We ran HSE06 + SOC on holes in Ga2AlAsTe3 (space group #8) and found that its Seebeck coefficient at 900 K (doping 1e+18 per cm³) is 163 μV/K, its Seebeck coefficient at 900 K (doping 1e+19 per cm³) is 419 μV/K, its Seebeck coefficient at 900 K (doping 1e+20 per cm³) is 239 μV/K and its Seebeck coefficient at 900 K (doping 1e+21 per cm³) is 67 μV/K.
When holes in CsCl-type LiAg (space group #221) is calculated with HSE06 + SOC, the Seebeck coefficient at 900 K (doping 1e+18 per cm³) is -8 μV/K, the Seebeck coefficient at 900 K (doping 1e+19 per cm³) is -8 μV/K, the Seebeck coefficient at 900 K (doping 1e+20 per cm³) is -8 μV/K and the Seebeck coefficient at 900 K (doping 1e+21 per cm³) is -8 μV/K.
We ran r2SCAN + SOC on electrons in Ca3(BO3)P (space group P63/mmc) and found that its Seebeck coefficient at 900 K (doping 1e+18 per cm³) is -772 μV/K, its Seebeck coefficient at 900 K (doping 1e+19 per cm³) is -574 μV/K, its Seebeck coefficient at 900 K (doping 1e+20 per cm³) is -377 μV/K and its Seebeck coefficient at 900 K (doping 1e+21 per cm³) is -189 μV/K.
When electron transport in Ge2TeSe (space group #160) is calculated with HSE06 + SOC, the Seebeck coefficient at 900 K (doping 1e+18 per cm³) is -113 μV/K, the Seebeck coefficient at 900 K (doping 1e+19 per cm³) is -202 μV/K, the Seebeck coefficient at 900 K (doping 1e+20 per cm³) is -225 μV/K and the Seebeck coefficient at 900 K (doping 1e+21 per cm³) is -89 μV/K.
We ran HSE06 + SOC on holes in LaBiO3 (lanthanum bismuth oxide) (space group #148) and found that its Seebeck coefficient at 900 K (doping 1e+18 per cm³) is 804 μV/K, its Seebeck coefficient at 900 K (doping 1e+19 per cm³) is 605 μV/K, its Seebeck coefficient at 900 K (doping 1e+20 per cm³) is 407 μV/K and its Seebeck coefficient at 900 K (doping 1e+21 per cm³) is 211 μV/K.
When holes in MgSn(BO3)2 (space group R-3) is calculated with r2SCAN + SOC, the Seebeck coefficient at 900 K (doping 1e+18 per cm³) is 902 μV/K, the Seebeck coefficient at 900 K (doping 1e+19 per cm³) is 703 μV/K, the Seebeck coefficient at 900 K (doping 1e+20 per cm³) is 505 μV/K and the Seebeck coefficient at 900 K (doping 1e+21 per cm³) is 306 μV/K.
When electrons in BiInO3 (space group Pna21) is calculated with HSE06 + SOC, the Seebeck coefficient at 900 K (doping 1e+18 per cm³) is -774 μV/K, the Seebeck coefficient at 900 K (doping 1e+19 per cm³) is -576 μV/K, the Seebeck coefficient at 900 K (doping 1e+20 per cm³) is -378 μV/K and the Seebeck coefficient at 900 K (doping 1e+21 per cm³) is -183 μV/K.
We ran r2SCAN + SOC on holes in KZn4P3 (potassium zinc phosphide) (space group #166) (remark: The undoped crystal's own electrons and holes change the coefficient by 10 μV/K or more up to 10¹⁸ per cm³ at 600 K and up to 10¹⁹ at 900 K, and the second set's often at heavier doping and lower temperature too. Those values, of which some even have their sign reversed, hang on the gap, and on giving electrons and holes the same relaxation time. r2SCAN usually makes a gap too narrow. HSE06 gives these bands a gap of 1.17 eV) and found that its Seebeck coefficient at 900 K (doping 1e+18 per cm³) is -75 μV/K, its Seebeck coefficient at 900 K (doping 1e+19 per cm³) is 351 μV/K, its Seebeck coefficient at 900 K (doping 1e+20 per cm³) is 241 μV/K and its Seebeck coefficient at 900 K (doping 1e+21 per cm³) is 80 μV/K.
When electrons in Bi4Te5Se (space group C2/m) is calculated with r2SCAN + SOC (remark: The undoped crystal's own electrons and holes change the coefficient by 10 μV/K or more up to 10²⁰ per cm³ at 300 K, up to 10²⁰ at 600 K and up to 10²¹ at 900 K, and the second set's often at heavier doping and lower temperature too. Those values hang on the overlap, and on giving electrons and holes the same relaxation time. r2SCAN can close a real gap. HSE06 gives these bands no gap), the Seebeck coefficient at 900 K (doping 1e+18 per cm³) is -48 μV/K, the Seebeck coefficient at 900 K (doping 1e+19 per cm³) is -48 μV/K, the Seebeck coefficient at 900 K (doping 1e+20 per cm³) is -53 μV/K and the Seebeck coefficient at 900 K (doping 1e+21 per cm³) is -68 μV/K.
We ran r2SCAN + SOC on holes in AgHg2InS4 (space group I-42m) (remark: The undoped crystal's own electrons and holes change the coefficient by 10 μV/K or more up to 10¹⁹ per cm³ at 600 K and up to 10²⁰ at 900 K, and the second set's often at heavier doping and lower temperature too. Those values, of which some even have their sign reversed, hang on the gap, and on giving electrons and holes the same relaxation time. r2SCAN usually makes a gap too narrow. HSE06 gives these bands a gap of 0.90 eV) and found that its Seebeck coefficient at 900 K (doping 1e+18 per cm³) is -112 μV/K, its Seebeck coefficient at 900 K (doping 1e+19 per cm³) is 30 μV/K, its Seebeck coefficient at 900 K (doping 1e+20 per cm³) is 310 μV/K and its Seebeck coefficient at 900 K (doping 1e+21 per cm³) is 156 μV/K.
We ran r2SCAN + SOC on holes in ZnBeS2 (zinc beryllium sulfide) (space group #8) and found that its Seebeck coefficient at 900 K (doping 1e+18 per cm³) is 689 μV/K, its Seebeck coefficient at 900 K (doping 1e+19 per cm³) is 491 μV/K, its Seebeck coefficient at 900 K (doping 1e+20 per cm³) is 301 μV/K and its Seebeck coefficient at 900 K (doping 1e+21 per cm³) is 150 μV/K.
When electron transport in Cu2CdSiSe3S (space group #8) is calculated with HSE06 + SOC, the Seebeck coefficient at 900 K (doping 1e+18 per cm³) is -410 μV/K, the Seebeck coefficient at 900 K (doping 1e+19 per cm³) is -221 μV/K and the Seebeck coefficient at 900 K (doping 1e+20 per cm³) is -89 μV/K.